Calculated properties

HSE06 gives the (V$_{N}$ + Al$_{Si}$) complex in beta-Si$_3$N$_4$ [P6$_3$/m] (on the N site with 3 Si neighbours at a mean 1.74 Å, net spin 1 μB at charge -1 and 0 μB at charge -2) (remark: the pair isn't bound at some charges) a trap level E$_t$ − E$_v$ (1−/2−) of 3.88 eV and a trap depth E$_c$ − E$_t$ (1−/2−) of 1.88 eV. rev-vdW-DF2 gives the reaction Al(C2H5)(EtCp)* → Al(EtCp)* + C2H5* on Al-terminated Ni2Al3(10-11) (remark: this method missed its lab check; an adsorbate's ring lies on the surface, and has nearly left its metal; the barrier may be too low, as DFT didn't follow the whole path; the barrier may be far too high, as the path may not begin at the reactant's lowest pose) an intrinsic activation energy of the surface step, from the adsorbed reactant of 0.57 eV. DD-r2SCAN gives Sn on C's site next to interstitial H in C [Fd-3m] (net spin 1 μB at charge 0 and 0 μB at charge -1) (remark: the pair isn't bound at some charges; such barriers missed their lab check, and real ones can be far lower) a Marcus barrier height for electron trapping at the defect with charge 0 of 1.25 eV. r²SCAN gives a freestanding 1.19-nm-thick (111)-oriented thin film of Ag [Fm$\bar{3}$m] (5 atomic layers, with 6.9 H atoms/nm² adsorbed in an ordered layer on the top face, 300 K, current along [1-21]) (remark: not checked against measurements; the adsorbed layer is unstable against desorbing as molecules) a ballistic-limit G/W of 9.83 G₀/nm, a specific ballistic conductance G$_b$/A of 0.643 ×10¹⁵ S/m², a ballistic conductance per unit area relative to bulk of 0.740, a (σ/τ)/(σ/τ)_bulk at equal constant τ of 0.527 and a ballistic conductance relative to the clean film along the same crystal direction of 0.733. PBE0-D3(BJ)//ωB97X-D3(BJ) predicts that gaseous Te(NEt2)(OH) (name: (diethylamido)(hydroxo)tellurium) (remark: not checked against measurements; the ion is at best metastable) has an adiabatic ionization energy of 7.18 eV. r2SCAN ΔSCF on HSE06 geometries gives an In atom (bonded to 4 O at 2.14 to 2.44 Å and 1 Ga at 2.71 Å; 1.9 Å from the defect's centre; 0.3 Å into the amorphous In3GaZn2O8 from the interface) at an O vacancy (charge 0; 1.1 Å into the amorphous In3GaZn2O8 from the interface) in a stack of amorphous Al2O3 on amorphous In3GaZn2O8 (remark: atoms' shifts narrowly missed their lab check; one small model of the interface; includes a wider rearrangement of the stack; atoms move off their sites) an In 3d binding energy shift relative to the average inside the defect-free amorphous In$_3$GaZn$_2$O$_8$ of -0.16 eV. r²SCAN predicts that the point defect La$_{Hf}$ in ordered Hf$_{0.5}$Zr$_{0.5}$O$_2$ [Pc] (net spin 3 μB at charge +2 and 2 μB at charge +1) (remark: the same atoms are lower as another defect; the spin is unsure; one charge would lose its carrier to a band; such values missed their lab check) has an effective phonon energy ħΩ in charge state +2, along the +2/+1 configuration coordinate of 22 meV, a relaxation energy in charge state +1, from the equilibrium geometry of charge state +2 of 0.81 eV, a S (q = +1, from the q = +2 geometry) of 20, an effective phonon energy ħΩ in charge state +1, along the +2/+1 configuration coordinate of 31 meV and a PL FWHM (0 K, electron capture, initial charge +2) of 0.43 eV. PBEsol at r2SCAN's lattice gives Hf on La's site next to interstitial O in hexagonal La2O3 [P-3m1] (charge +1, at a 6-fold site of O, C1 symmetry, local vibrational mode: the only one found about its light atoms, mainly a stretch of O-O) (remark: its lab check passed, but had no case like this) a harmonic wavenumber ν̃ of 882 cm-1.